DFT results

## bare TiN(100), surface Ti atom (bonded to 5 N, and to C of the adsorbate; 0.1 Å below the adsorbate-free surface's top heavy atom; one of 2 alike) beside intact adsorbed CoCp(CO)2, coverage 0.86 per nm²
r²SCAN+rVV10 results
remark: partly dissociated, with a bond stretched by over 18%
min. Ti-N bond distance: 2.05 Å
maximum Ti–N bond length: 2.16 Å
surface–adsorbate Ti–C bond length: 2.51 Å